compound, symmetry, theory, result
triclinic K2FeBr4, P-1, r2SCAN+U+rVV10, number of 3p electrons per potassium atom in filled states 6.0; mean energy of the filled potassium 3p states measured from the valence band edge -12.67 eV; number of 3d electrons per iron atom in filled states 6.2; mean energy of the filled iron 3d states measured from the valence band edge -3.66 eV; number of 4p electrons per bromine atom in filled states 5.7; mean energy of the filled bromine 4p states measured from the valence band edge -1.91 eV
Y5BiS4, C2/m, DFT (r2SCAN), number of 4d electrons per yttrium atom in filled states 2.1; number of 6s electrons per bismuth atom in filled states 1.5; occupied Bi 6s band centre relative to E_F -11.60 eV; number of 6p electrons per bismuth atom in filled states 3.8; occupied Bi 6p band centre relative to E_F -2.85 eV; number of 3p electrons per sulfur atom in filled states 4.7
trigonal BaPtV2O8, P-3, DFT (r2SCAN), number of 2p electrons per oxygen atom in filled states 4.8; mean energy of the filled oxygen 2p states measured from the valence band edge -2.75 eV
Rb2MgSnF6, Fm-3m, DFT (r2SCAN), number of 4p electrons per rubidium atom in filled states 6.0; mean energy of the filled rubidium 4p states measured from the valence band edge -9.79 eV; number of 5s electrons per tin atom in filled states 1.8; mean energy of the filled tin 5s states measured from the valence band edge -3.22 eV; number of 5p electrons per tin atom in filled states 0.7; mean energy of the filled tin 5p states measured from the valence band edge -4.87 eV
GdRhSi, Pnma, DFT (r2SCAN), number of 3p electrons per silicon atom in filled states 2.8; occupied Si 3p band centre relative to E_F -3.19 eV
hexagonal Ti2RhPdGa2, P-6m2, DFT (r2SCAN), number of 4s electrons per gallium atom in filled states 1.2; occupied Ga 4s band centre relative to E_F -7.44 eV; number of 4p electrons per gallium atom in filled states 2.4; occupied Ga 4p band centre relative to E_F -3.36 eV
Y12Fe6Al, Im-3, DFT (r2SCAN), number of 4d electrons per yttrium atom in filled states 2.1; occupied Y 4d band centre relative to E_F -1.43 eV; number of 3d electrons per iron atom in filled states 6.8; occupied Fe 3d band centre relative to E_F -2.23 eV; number of 3p electrons per aluminum atom in filled states 2.7; occupied Al 3p band centre relative to E_F -1.43 eV
trigonal Bi3SeCl7, P3m1, r2SCAN+rVV10, number of 6s electrons per bismuth atom in filled states 2.0; mean energy of the filled bismuth 6s states measured from the valence band edge -9.16 eV; number of 6p electrons per bismuth atom in filled states 1.9; number of 4p electrons per selenium atom in filled states 4.4; mean energy of the filled selenium 4p states measured from the valence band edge -1.21 eV; number of 3p electrons per chlorine atom in filled states 5.4
rhombohedral ScHf4Se8, R-3m, DFT (r2SCAN), number of 3d electrons per scandium atom in filled states 1.8; number of 5d electrons per hafnium atom in filled states 2.9; number of 4p electrons per selenium atom in filled states 4.5; occupied Se 4p band centre relative to E_F -4.20 eV
orthorhombic BiSCl (bismuth thiochloride), Pnma, r2SCAN+rVV10, number of 6s electrons per bismuth atom in filled states 2.0; mean energy of the filled bismuth 6s states measured from the valence band edge -9.46 eV; number of 6p electrons per bismuth atom in filled states 2.0; number of 3p electrons per sulfur atom in filled states 4.6; mean energy of the filled sulfur 3p states measured from the valence band edge -1.79 eV; number of 3p electrons per chlorine atom in filled states 5.5
orthorhombic La3InAl, Cmcm, DFT (r2SCAN), number of 5d electrons per lanthanum atom in filled states 2.2; occupied La 5d band centre relative to E_F -1.47 eV; number of 4f electrons per lanthanum atom in filled states 0.1; occupied La 4f band centre relative to E_F -0.82 eV; number of 5s electrons per indium atom in filled states 1.2; occupied In 5s band centre relative to E_F -5.45 eV
tetragonal Gd2IrPb, P4/mmm, DFT (r2SCAN), number of 6s electrons per lead atom in filled states 1.6; occupied Pb 6s band centre relative to E_F -8.71 eV; number of 6p electrons per lead atom in filled states 2.7; occupied Pb 6p band centre relative to E_F -2.20 eV
monoclinic YAgZn, C2/m, DFT (r2SCAN), number of 4d electrons per yttrium atom in filled states 2.3; occupied Y 4d band centre relative to E_F -1.96 eV; number of 4d electrons per silver atom in filled states 9.8; occupied Ag 4d band centre relative to E_F -5.26 eV; number of 3d electrons per zinc atom in filled states 10; occupied Zn 3d band centre relative to E_F -7.32 eV
triclinic Ce3(BO3)S3, P-1, DFT (r2SCAN), number of 5d electrons per cerium atom in filled states 1.3; mean energy of the filled cerium 5d states measured from the valence band edge -4.08 eV; number of 4f electrons per cerium atom in filled states 1.2; mean energy of the filled cerium 4f states measured from the valence band edge -0.46 eV; number of 2p electrons per boron atom in filled states 1.0; mean energy of the filled boron 2p states measured from the valence band edge -7.32 eV
monoclinic C4H5ErN2O7S, P2_1/c, r2SCAN+rVV10, number of 5d electrons per erbium atom in filled states 1.2; mean energy of the filled erbium 5d states measured from the valence band edge -4.56 eV; number of 2p electrons per carbon atom in filled states 2.4; mean energy of the filled carbon 2p states measured from the valence band edge -5.55 eV; number of 2p electrons per oxygen atom in filled states 4.8; mean energy of the filled oxygen 2p states measured from the valence band edge -3.79 eV
monoclinic La2GaSn, P2_1/m, DFT (r2SCAN), number of 4p electrons per gallium atom in filled states 2.2; occupied Ga 4p band centre relative to E_F -1.63 eV; number of 5s electrons per tin atom in filled states 1.3; occupied Sn 5s band centre relative to E_F -7.26 eV; number of 5p electrons per tin atom in filled states 2.8; occupied Sn 5p band centre relative to E_F -1.97 eV